Computed values

(1 1 2)-oriented Pt₃P₂ surface (Ibam, #72) by r2SCAN (remark: perhaps lowered by a distortion) => surface energy 1.14 J/m2
TiRe4OsN2 (P-6m2), (0001) surface, another cut by r2SCAN => surface energy 3.09 J/m2